According to rev-vdW-DF2, a 3-atom Pt cluster on CH3-terminated Si(111), with one CH3 per top-layer Si atom (lowest total energy among the structures sampled, no cluster-surface reaction) (remark: the same calculation in r2SCAN+rVV10 missed its lab check; may include a change of the surface itself; rests on an intact structure that is metastable against reacting with the surface) has an E_form per atom (vs. bulk metal) of 2.66 eV.